DFT results

Task: estimate the rev-vdW-DF2 result for the reaction Ru(CH2CHCHCH2)(PhEt)* + O* → Ru(cyclo[C(CHCH3)CHCHCHCHCH])(CH2CHCHCH2)* + OH* on Ru(0001) precovered with 5.0 O per nm² (1.59 nm² cell, PhEt: ethylbenzene) (remark: this method missed its lab check on clean surfaces' barriers; the clean surface's cell may differ in width).
Answer: ΔΔE_TS (covered − clean, each vs. gas phase) 0.73 eV